Computed values

triclinic ordered Hf0.5Zr0.5O2 (P-1, no. 2), Bi_Zr center, chemically ordered alloy / r2SCAN with HSE06 band edges (remark: such peaks were too low in GaN; this method missed its lab check on levels) / emission peak if radiative (electron capture at charge +1) 2.47 eV
HfO2 (Pca21), interstitial Ru / r2SCAN with HSE06 band edges (remark: a lower state may be missing; such peaks were too low in GaN) / emission peak if radiative (hole capture at charge 0) 2.45 eV
BN (F-43m), As on N's site / r2SCAN with HSE06 band edges (remark: such peaks were too low in GaN) / emission peak if radiative (electron capture at charge +1) 4.18 eV
monoclinic ZrO2 (P2_1/c, no. 14), P_i center / r2SCAN with HSE06 band edges (remark: a lower state may be missing; such peaks were too low in GaN) / emission peak if radiative (electron capture at charge +2) 1.41 eV
wurtzite BeO, Ni_i center / r2SCAN with HSE06 band edges (remark: a lower state may be missing; such peaks were too low in GaN) / emission peak if radiative (hole capture at charge 0) 3.26 eV
anatase TiO2 (I4_1/amd, no. 141), Bi_Ti center / r2SCAN with HSE06 band edges (remark: such peaks were too low in GaN; this method missed its lab check on levels) / emission peak if radiative (hole capture at charge -1) 1.56 eV
monoclinic ordered Ga0.125Al0.875N (Cm, no. 8), Ti_Al center, ordered compound, not a random alloy, Wyckoff site 4b, 4 × N at d_avg = 1.89 Å / r2SCAN with HSE06 band edges (remark: such peaks were too low in GaN; this method missed its lab check on levels) / emission peak if radiative (hole capture at charge 0) 3.05 eV
2H-WS2 (P6_3/mmc, no. 194), Rh_W center / r2SCAN+rVV10 with HSE06 band edges (remark: such peaks were too low in GaN) / emission peak if radiative (hole capture at charge -1) 0.68 eV
zinc blende AlAs (#216), substitutional bismuth impurity at the aluminum site / r2SCAN with HSE06 band edges (remark: such peaks were too low in GaN) / emission peak if radiative (hole capture at charge 0) 0.88 eV
cubic Sc2O3, Zr_Sc center, 8a site, CN = 6 (O), d_avg = 2.12 Å / r2SCAN with HSE06 band edges + a polaron self-interaction correction (remark: a charge may not be stable; such peaks were too low in GaN; this method missed its lab check on levels) / emission peak if radiative (hole capture at charge 0) 4.02 eV
2H-MoS2, Ir_Mo center / r2SCAN+rVV10 with HSE06 band edges (remark: such peaks were too low in GaN) / emission peak if radiative (hole capture at charge -1) 0.67 eV
monoclinic B4C (Cm, no. 8), N_i center / r2SCAN with HSE06 band edges (remark: a lower state may be missing; such peaks were too low in GaN) / emission peak if radiative (electron capture at charge 0) 2.28 eV
Ge4Se3S (P-1), F on S's site, an ordered alloy / r2SCAN+rVV10 with HSE06 band edges (remark: such peaks were too low in GaN; this method missed its lab check on levels) / emission peak if radiative (electron capture at charge 0) 0.55 eV
cubic Y2O3, B_O center / r2SCAN with HSE06 band edges (remark: an unsure finite-size correction; a charge may not be stable; such peaks were too low in GaN) / emission peak if radiative (electron capture at charge +4) 1.56 eV
4H-SiC, N_i center / r2SCAN with HSE06 band edges (remark: a lower state may be missing; such peaks were too low in GaN) / emission peak if radiative (electron capture at charge +1) 1.70 eV
zinc-blende CdTe (F-43m), Fe on Cd's site / r2SCAN+rVV10 with HSE06 band edges (remark: such peaks were too low in GaN; this method missed its lab check on levels) / emission peak if radiative (electron capture at charge +1) 0.99 eV